{"compound": "Ba2AlSbO6", "space_group": "Fm-3m", "method": "HSE06", "calculated E_gap [eV]": 3.27}
{"compound": "CNCl", "space_group": "Pmmn", "method": "optB86b-vdW", "density [g/cc]": 1.74, "decomposition energy ΔE_d (compound minus competing phases) [meV atom⁻¹]": 451}
{"compound": "MoAl3B8", "space_group": "Fmmm", "method": "LDA", "TDDFT reflectance at 58.4 nm [%]": 37.1, "TDDFT reflectance at 30.4 nm [%]": 0.76, "TDDFT absorption depth at 58.4 nm [nm]": 9.7, "TDDFT absorption depth at 30.4 nm [nm]": 34.2}
{"compound": "Cs3Ge2Br9", "space_group": "P3m1", "method": "r2SCAN+rVV10 with independent particles and HSE06's gap, at long wavelengths", "long-wavelength birefringence in the independent-particle approximation": 0.011, "static refractive index in the independent-particle approximation": 2.24}
{"compound": "CuScTeS", "space_group": "P21/m", "method": "r2SCAN", "net magnetization [Bohr magnetons per atom]": 0.00}
{"compound": "NaLi2AgSe2", "space_group": "Ibam", "method": "a calculation of effective masses (r2SCAN on HSE06's structure, without spin-orbit coupling)", "effective hole mass m_h* along the direction of smallest mass [m_0]": 0.76, "largest principal effective mass of holes [m_0]": 1.08, "energy separation between the highest and second-highest valence bands at the VBM k-point [eV]": 0.14, "minimum CB to CB+1 separation ΔE_min around the CBM [eV]": 0.39, "smallest separation ΔE_min to the next band for near-edge hole states [eV]": 0.09}
{"compound": "NaTmTi2O6", "space_group": "Pmn21", "method": "r2SCAN+rVV10, for one domain at 0 K", "magnitude of d_33 along [001] [pC/N]": 5.5}
{"compound": "AgScS2", "space_group": "R3m", "method": "r2SCAN+rVV10", "density [g/cc]": 4.38, "decomposition energy ΔE_d (compound minus competing phases) [meV atom⁻¹]": 11, "E_coh [eV/atom]": 4.81}
{"compound": "ZnBe(SeCN)4", "space_group": "P21", "method": "r2SCAN", "net magnetization [Bohr magnetons per atom]": 0.00}
{"compound": "Mg2AuSn2", "space_group": "P-4m2", "method": "PBEsol", "heat of formation [eV/atom]": -0.21}
{"compound": "Na2HPO4", "space_group": "Pmn21", "method": "r2SCAN", "piezoelectric d coefficient for hydrostatic loading [pC/N]": 3.7, "minimum principal converse piezoelectric coefficient d with the field along the polar axis [pC/N]": -3.6, "largest shear piezoelectric strain constant [pC/N]": 12.9, "largest squared coupling factor of the thickness-shear mode [%]": 6.3}
{"compound": "BaPdSi3", "space_group": "I4mm", "method": "r2SCAN", "solar absorptance of a flat surface [%]": 43, "plasmonic quality factor −ε_1/ε_2 at 633 nm": 0.00, "reflectance R at λ = 633 nm [%]": 45, "visible light transmittance of a film 10 nm thick [%]": 32, "reflectivity difference ΔR between polarisations at λ = 633 nm [points]": 14, "⟨ε_2^inter⟩ (λ = 800–2500 nm)": 32.1}